[r²SCAN+rVV10] Ge(SeO4)2 [P-3]: electron density-of-states effective mass = 0.52 mₑ, hole DOS mass = 7.07 mₑ, minimum energy separation to the next conduction band for states near the CBM = 1.76 eV, electron effective mass in the lightest direction = 0.53 mₑ, m*e along the heaviest axis = 0.53 mₑ, energy separation between the CBM and the opposite-spin conduction band edge = 0.00 eV
[PBEsol] lutetium scandium oxide (LuScO2) [R-3m], compare: mixture: volume V from the PBE functional revised for solids (PBEsol) = 15.58 Å³/atom, E_f (PBEsol) = -2.963 eV/atom
[r2SCAN] nickel aluminum germanide (Ni2Al5Ge) [P21/m], (1 0 -1) facet, non-spin-polarized: work function Φ = 4.24 eV
[r2SCAN] ScHf3TiMoN6 [C2]: E_form = -1.74 eV/atom
[r²SCAN+rVV10] sodium scandium telluride (NaScTe2) [R-3m]: calculated minimum direct band gap = 1.53 eV
[r2SCAN] magnesium titanium nitride (Mg2Ti3N2) [P63/mmc]: volumetric mass density = 3.72 g/cm3, E_hull (compound itself excluded from the hull) = 99 meV atom⁻¹, cohesion energy = 4.96 eV/atom, density of states at the Fermi energy = 0.48 per eV per atom
[HSE06] Sm4Cd2PdPtO12 [P21/c] (remark: 4f levels left out): calculated electronic band gap Eg with SOC included = 2.32 eV
[HSEsol] LuAlO3 [Pnma]: E_form = -3.56 eV/atom
[r2SCAN] Lu2RuAl [Fm-3m], (331) surface: surface energy = 1.41 J m⁻²
[r2SCAN] CuAl2-type diiron boride: E_form = -0.25 eV/atom; vs expt.: formation enthalpy = -71 kJ/mol
[r²SCAN+rVV10] actinium silver sulfide (Ac3AgS2) [Cmcm], (1 1 1) facet: surface energy = 0.81 J m⁻²
[r2SCAN] strontium tin fluoride (SrSnF6) [R-3]: electron density-of-states effective mass = 0.64 mₑ, hole DOS mass = 45.40 mₑ, electron effective mass in the lightest direction = 0.60 mₑ, m*e along the heaviest axis = 0.68 mₑ, energy separation between the CBM and the opposite-spin conduction band edge = 0.00 eV, minimum splitting between the top two valence bands near the VBM = 0.00 eV